Computed values

According to r²SCAN, calcium ferrate(IV) [Pnma] (remark: the magnetic order is undecided) has a size of the spin polarisation at Fermi level of 2 %.